Calculated properties

HSE06 on r2SCAN geometries run on In2O3 (Ia-3) with Se on 6.25% of the In sites (1.9×10²¹ cm⁻³), periodic array of neutral dopants, site beside 6 O, at the undoped r2SCAN lattice, site symmetry 1, no spin-orbit coupling (remark: this method missed its lab check; another form is close in energy, and other methods may prefer it) finished: calculated doping-induced change in the separation of the host-like conduction and valence band edges = 0.198 eV
LAK on r2SCAN geometries run on Ga-site-doped GaN (P63mc, [In]/([In]+[Ga]) = 2.78%, N_In = 1.2×10²¹ cm⁻³), periodic array of neutral dopants, at the undoped r2SCAN lattice, no spin-orbit coupling (remark: the same calculation in HSE06 missed its lab check) finished: calculated doping-induced change in the separation of the host-like conduction and valence band edges = -0.054 eV
LAK on r2SCAN+rVV10 geometries run on HfS2 (P-3m1) with 4.17% Nb substitution for Hf (6.2×10²⁰ cm⁻³), bulk layered crystal, periodic array of neutral dopants, at the undoped r2SCAN+rVV10 lattice, site symmetry 2/m, no spin-orbit coupling (remark: not checked against measurements; another form is close in energy, and other methods may prefer it; other states lie between the host-like edges) finished: calculated doping-induced change in the separation of the host-like conduction and valence band edges = -0.114 eV
LAK on r2SCAN geometries run on Li-substituted ZnSe (F-43m, 3.12% Li occupancy on the Zn site, 6.9×10²⁰ cm⁻³), periodic array of neutral dopants, at the undoped r2SCAN lattice, no spin-orbit coupling (remark: the same calculation in HSE06 missed its lab check) finished: calculated doping-induced change in the separation of the host-like conduction and valence band edges = 0.051 eV
LAK on r2SCAN geometries run on heavily Zn-doped GaAlAs2 (P-4m2) with 3.12% substitution on the Al sublattice (3.4×10²⁰ cm⁻³), ordered alloy, periodic array of neutral dopants, at the undoped r2SCAN lattice, no spin-orbit coupling (remark: the same calculation in HSE06 missed its lab check) finished: calculated doping-induced change in the separation of the host-like conduction and valence band edges = -0.051 eV
HSE06 on r2SCAN geometries run on O-substituted SiGe (F-43m, 3.12% O occupancy on the Ge site, 7.3×10²⁰ cm⁻³), ordered alloy, periodic array of neutral dopants, at the undoped r2SCAN lattice, site symmetry mm2, no spin-orbit coupling (remark: not checked against measurements; other states lie between the host-like edges) finished: calculated doping-induced change in the separation of the host-like conduction and valence band edges = 0.088 eV, calculated doped-supercell band gap (filled to empty bands, sampled k-points) = 0.405 eV
HSE06 on r2SCAN geometries run on α-Ga2O3 (R-3c) with Si on 6.25% of the Ga sites (2.6×10²¹ cm⁻³), periodic array of neutral dopants, at the undoped r2SCAN lattice, no spin-orbit coupling (remark: this method missed its lab check) finished: calculated doping-induced change in the separation of the host-like conduction and valence band edges = -0.340 eV
r²SCAN run on heavily Pb-doped Si3Ge (P-4m2) with 3.12% substitution on the Ge sublattice (3.8×10²⁰ cm⁻³), ordered alloy, periodic array of neutral dopants, at the undoped r2SCAN lattice, no spin-orbit coupling (remark: the same calculation in HSE06 missed its lab check) finished: calculated doping-induced change in the separation of the host-like conduction and valence band edges = -0.056 eV
LAK on r2SCAN geometries run on ZnTe (F-43m) with Cu on 3.12% of the Zn sites (5.6×10²⁰ cm⁻³), periodic array of neutral dopants, at the undoped r2SCAN+rVV10 lattice, no spin-orbit coupling (remark: the same calculation in HSE06 missed its lab check) finished: calculated doping-induced change in the separation of the host-like conduction and valence band edges = -0.115 eV
r²SCAN run on GaP (F-43m) with Be on 6.25% of the Ga sites (1.5×10²¹ cm⁻³), periodic array of neutral dopants, at the undoped r2SCAN lattice, no spin-orbit coupling (remark: the same calculation in HSE06 missed its lab check) finished: calculated doping-induced change in the separation of the host-like conduction and valence band edges = 0.010 eV
TASK on r2SCAN geometries run on substitutionally F-doped MgZnO2 (Pmc21), F_O on 1.56% of the O sites, 6.6×10²⁰ cm⁻³, ordered alloy, periodic array of neutral dopants, site beside 2 Mg and 2 Zn, at the undoped r2SCAN lattice, site symmetry m, no spin-orbit coupling (remark: the same calculation in HSE06 missed its lab check; another form is close in energy, and other methods may prefer it) finished: calculated doping-induced change in the separation of the host-like conduction and valence band edges = -0.093 eV
LAK on r2SCAN geometries run on P-substituted ZnSe (F-43m, 1.56% P occupancy on the Se site, 3.4×10²⁰ cm⁻³), periodic array of neutral dopants, at the undoped r2SCAN lattice, no spin-orbit coupling (remark: the same calculation in HSE06 missed its lab check) finished: calculated doping-induced change in the separation of the host-like conduction and valence band edges = -0.060 eV
LAK on r2SCAN geometries run on 4H-SiC (P63mc) with Ti on 6.25% of the Si sites (3.0×10²¹ cm⁻³), periodic array of neutral dopants, site beside 4 C (quasi-cubic), at the undoped r2SCAN lattice, site symmetry 3m, no spin-orbit coupling (remark: the same calculation in HSE06 missed its lab check; another form is close in energy, and other methods may prefer it; other states lie between the host-like edges) finished: calculated doping-induced change in the separation of the host-like conduction and valence band edges = 0.111 eV
LAK on r2SCAN geometries run on heavily Be-doped GaAlAs2 (P-4m2) with 6.25% substitution on the Ga sublattice (6.8×10²⁰ cm⁻³), ordered alloy, periodic array of neutral dopants, at the undoped r2SCAN lattice, no spin-orbit coupling (remark: the same calculation in HSE06 missed its lab check) finished: calculated doping-induced change in the separation of the host-like conduction and valence band edges = 0.009 eV
LAK on r2SCAN+rVV10 geometries run on Br-substituted γ-InSe (R3m, 2% Br on the Se site, 3.4×10²⁰ cm⁻³), bulk layered crystal, periodic array of neutral dopants, site beside 3 In (in its layer's upper half, along z), at the undoped r2SCAN+rVV10 lattice, site symmetry 3m, no spin-orbit coupling (remark: the same calculation in HSE06 missed its lab check; another form is close in energy, and other methods may prefer it) finished: calculated doping-induced change in the separation of the host-like conduction and valence band edges = -0.016 eV
r²SCAN run on AlP (F-43m) with Zn on 1.56% of the Al sites (3.8×10²⁰ cm⁻³), periodic array of neutral dopants, at the undoped r2SCAN lattice, no spin-orbit coupling (remark: the same calculation in HSE06 missed its lab check) finished: calculated doping-induced change in the separation of the host-like conduction and valence band edges = -0.060 eV